First-principles data

DFT (PBEsol) gives W2GaC (P63/mmc) a near-Fermi-level density of states (DOS, window half-width ≈ 0.2 eV) of 0.531 states/eV per atom.
PET-OMat-S (machine-learned potential) predicts that Pt2InF8 (C2/m) has a volume of 16.3 Å³ per atom.
HSE06 hybrid DFT predicts that TiTaZnC (R3m) (remark: doubtful: it includes the strain energy of another functional's geometry) has an E_form of -0.56 eV/atom.
DFT (PBEsol) predicts that uranium nitride bromide (UNBr) (P4/nmm) (remark: doubtful) has a near-Fermi-level density of states (DOS, window half-width ≈ 0.2 eV) of 1.414 states/eV per atom, a DOS spin polarization near EF of 99.60 % and a maximum spin magnetic moment on a single atom of 1.520 μ_B.
PET-OMat-S (machine-learned potential) gives Ag2Cu3Zn (P4/mmm) an elastic tensor component C44 of 60.89 GPa, a Voigt-Reuss-Hill Poisson ratio ν_VRH of 0.385, a longitudinal wave speed cL in a polycrystal of 4.016 km/s, a transverse sound velocity vt of the polycrystalline aggregate of 1.736 km/s and a θD^el of 241.1 K.
DFT (PBEsol) predicts that CoCu7 (Fmmm) has an E_form of 0.08 eV/atom.
vdW-DF-cx gives Cd2Mg5O7 (R3m) a harmonic mean of the directional hole effective masses of 0.914 m_0.
SevenNet-0 (machine-learned potential) gives RuNi2Ge3 (P4/mmm) a highest Gamma-point phonon wavenumber of the calculated cell of 214.3 1/cm.